Calculated properties

rev-vdW-DF2 predicts that chromium oxide bromide (Pmmn, orthorhombic) has a largest local magnetic moment (spin contribution) of 2.840 Bohr magnetons.
PBE gives the (001) surface of KMnS2 (C2/c) (7.3 Å film) a largest local magnetic moment (spin contribution) of 2.712 Bohr magnetons.
LDA gives the (110) surface of TiCo (Pm-3m) (16.6 Å film) a largest local magnetic moment (spin contribution) of 0.000 Bohr magnetons.
WC gives dipotassium manganese tetrafluoride (I4/mmm, tetragonal) a largest local magnetic moment (spin contribution) of 4.516 Bohr magnetons. In the lab, it shows an ordered moment of 4.54 μB (K2NiF4 type, single crystal, for Mn, 4.2 K, neutron scattering).
LDA predicts that neutral V_In (site 5 of 5) in In₅P₂As₃ (Cm, monoclinic) (30-atom cell) has a largest local magnetic moment (spin contribution) of 0.264 Bohr magnetons.
r2SCAN+D3(BJ) predicts that a neutral Ga vacancy (site 1 of 3) in Ga3AlAs4 (Cm) (32-atom cell) has a largest local magnetic moment (spin contribution) of 0.180 Bohr magnetons.
AM05 predicts that Mn₄MgO₆ (P1̄, triclinic) has a largest local magnetic moment (spin contribution) of 4.251 Bohr magnetons.
PBE+D3(BJ) gives Ge_Al in wurtzite aluminium nitride (P6₃mc, hexagonal) (under -0.5% of biaxial strain in the (0001) plane, 1 in 18) a largest local magnetic moment (spin contribution) of 0.203 Bohr magnetons.
HSEsol predicts that VTiO₄ (Pmn2₁, orthorhombic) has a largest local magnetic moment (spin contribution) of 0.974 Bohr magnetons.
PBE predicts that CoFe (R-3m) has a largest local magnetic moment (spin contribution) of 2.775 Bohr magnetons, an unscreened plasma energy averaged over polarisation directions of 6.371 eV, a Drude plasma frequency for light polarized in the basal plane of 6.364 eV, a Drude ħω_p (c-axis component) of 6.385 eV, a ρ0λ averaged over transport directions of 7.635 10⁻¹⁶ Ω m² and a (ρλ)_ab of 7.653 10⁻¹⁶ Ω m². When CoFe (Pm-3m) is measured, the ordered moment is 2.9 μB (for Fe, ordered alloy, neutron diffraction and magnetometer).
HSE06 gives Zn_Al in AlBaSiH (P3m1, trigonal) (under +0.5% of biaxial strain in the (0001) plane (on the ordered crystal's own axes), 1 in 9) a largest local magnetic moment (spin contribution) of 0.084 Bohr magnetons.
optB88-vdW gives Fe substituting for Zn in MgCd2ZnS4 (P3m1) (1 in 4) a largest local magnetic moment (spin contribution) of 3.346 Bohr magnetons.
r2SCAN+rVV10 gives a 2D form of MnCdCl₄ (P2/m, monoclinic) (2 layers) a largest local magnetic moment (spin contribution) of 4.535 Bohr magnetons.
PBEsol predicts that cubic potassium hexafluorochromate(IV) (Fm3̄m, cubic) has a largest local magnetic moment (spin contribution) of 1.884 Bohr magnetons.
rSCAN gives Fe₂Se₃O₉ (P6₃/m, hexagonal) (remark: not the ground state) a largest local magnetic moment (spin contribution) of 4.105 Bohr magnetons.
PBEsol predicts that MnPtMgO₄ (Imma, orthorhombic) has a largest local magnetic moment (spin contribution) of 3.547 Bohr magnetons.
HSE06 gives MoV₂TiO₈ (P1̄, triclinic) a largest local magnetic moment (spin contribution) of 1.330 Bohr magnetons.
PBE gives the (110) face of orthorhombic chromium(III) vanadate (Cmcm, orthorhombic) (4.6 Å film) a largest local magnetic moment (spin contribution) of 2.627 Bohr magnetons.
PBE predicts that Mn₂SeTe (Cm, monoclinic) has a largest local magnetic moment (spin contribution) of 4.070 Bohr magnetons.
PBE gives TaFeSn₂O₆ (Fm3̄m, cubic) (remark: not the ground state) a largest local magnetic moment (spin contribution) of 3.978 Bohr magnetons, a density of states N(E) averaged over approximately EF ± 0.4 eV of 0.184 states/eV per atom and a spin polarization around the Fermi energy of -5.25 %.
HSE03 gives the (112̄0) face of AlTiO₃ (R3c, rhombohedral) (9.9 Å film) a largest local magnetic moment (spin contribution) of 0.713 Bohr magnetons.
HSE06 gives VCrO₃ (R3c, rhombohedral) a largest local magnetic moment (spin contribution) of 2.406 Bohr magnetons.
PBEsol predicts that neutral V_O (next to 2 Ti) in MnTi₂Ca₂O₈ (C2/m, monoclinic) (26-atom cell) (remark: doubtful) has a largest local magnetic moment (spin contribution) of 3.493 Bohr magnetons.
LDA gives neutral V_O in niobium oxydiiodide (P1, triclinic) (32-atom cell) a largest local magnetic moment (spin contribution) of 0.000 Bohr magnetons.
PBEsol predicts that Cs2MnH6 (Fm-3m) (remark: doubtful) has a largest local magnetic moment (spin contribution) of 2.344 Bohr magnetons.
r2SCAN predicts that NiMg₃K₄F₁₂ (Im3̄m, cubic) has a largest local magnetic moment (spin contribution) of 1.768 Bohr magnetons and an enthalpy of mixing ΔH_mix from the Pm3̄m end members KNiF₃ and KMgF₃ of -2.769 meV atom⁻¹.
PBE predicts that the (100) face of NbVO₄ (I4̄m2, tetragonal) (3.9 Å film) has a largest local magnetic moment (spin contribution) of 1.668 Bohr magnetons.
PBEsol predicts that Sr2NiTeO6 (I4/m) (remark: not the ground state) has a largest local magnetic moment (spin contribution) of 1.539 Bohr magnetons.
PBEsol gives caesium nickel chloride (P6₃/mmc, hexagonal) a largest local magnetic moment (spin contribution) of 1.439 Bohr magnetons. Measurements on it find an ordered moment of 1 μB (hexagonal, for Ni, 1.6 K).
PBEsol gives a 2D form of Fe₂Mg₂Cl₂I₅Br a largest local magnetic moment (spin contribution) of 3.391 Bohr magnetons and a mixing enthalpy ΔH_mix with respect to MgFeClBr₃ and MgFeClI₃ in the same 2D structure of -3.538 meV atom⁻¹.
LDA+U predicts that CuCrGe2O6 (R3) has a largest local magnetic moment (spin contribution) of 2.987 Bohr magnetons.
PBE gives MnZn4Se5 (Cm) a largest local magnetic moment (spin contribution) of 4.204 Bohr magnetons.